Compound & Space group & Case & Method & Result & expt. \\
\hline
orthorhombic iron(III) titanate & Cmc2$_{1}$ & - & LAK & largest spin moment on one atom 4.139 μB & - \\
monoclinic Ca$_{2}$MnP$_{2}$O$_{9}$ & C2/c & - & r2SCAN meta-GGA & largest spin moment on one atom 2.850 μB & - \\
rutile-type nickelous fluoride & - & - & PBEsol+U & largest spin moment on one atom 1.822 μB & ordered moment = 2 μB (tetragonal, for Ni, 23 K) \\
triclinic SnBiVO$_{5}$ (tin bismuth vanadium oxide) & P$\bar{1}$ & - & r2SCAN meta-GGA & largest spin moment on one atom 0.000 μB & - \\
trigonal RbNiRe$_{2}$O$_{8}$ (rubidium nickel rhenium oxide) & P$\bar{3}$ & - & PBE+U & largest spin moment on one atom 1.720 μB & - \\
orthorhombic Ba$_{3}$MnSi$_{3}$ (barium manganese silicide) & Cmce & - & DFT (PBE) & largest spin moment on one atom 0.450 μB & - \\
orthorhombic manganese disulphide & Pnnm & +1.5% [100] uniaxial strain & HSE06 hybrid DFT & largest spin moment on one atom 1.331 μB & unstrained MnS2 (pyrite, Pa-3): ordered moment = 5 μB (for Mn) \\
rhombohedral YBiCr$_{2}$O$_{6}$ (yttrium bismuth chromium oxide) & R3 & under biaxial strain of +3.6% in the (0001) plane, other dimensions fixed & DFT (PBE) & largest spin moment on one atom 2.744 μB; energy relative to the unstrained cell 32.97 meV/atom; mean in-plane stress, positive in tension 10.76 GPa & - \\
H$_{2}$MnO$_{2}$ & - & 2D form, -1% in-plane biaxial strain & DFT (PBEsol) & largest spin moment on one atom 4.476 μB; energy relative to the unstrained cell 1.269 meV/atom; mean in-plane stress, positive in tension -0.788 N/m & - \\
Pb2FeB2O6 & P21/c & - & r2SCAN meta-GGA & largest spin moment on one atom 3.660 μB & - \\
orthorhombic MgCd$_{2}$CuO$_{4}$ (magnesium cadmium copper oxide) & Amm2 & - & DFT-LDA & largest spin moment on one atom 0.000 μB & - \\
Bi2Cr2O7 & Fd-3m & - & r2SCAN meta-GGA & largest spin moment on one atom 3.690 μB & - \\
Mg3FeSi2O8 & Pmc21 & +0.75% uniaxial strain along [010] & DFT (PBEsol) & largest spin moment on one atom 3.572 μB; energy relative to the unstrained cell 0.414 meV/atom; uniaxial stress, positive in tension 1.862 GPa & - \\
BaMn9Sn4 & I4/mcm & - & DFT (PBE) & largest spin moment on one atom 2.960 μB & - \\
SnCrTe$_{3}$ (tin chromium telluride) & - & 2D form & DFT (PBE) & largest spin moment on one atom 2.976 μB & - \\
orthorhombic PbMnCl$_{6}$ (lead manganese chloride) & Pmma & constrained to the PbTiCl$_{6}$ lattice & rVV10 & largest spin moment on one atom 3.552 μB & - \\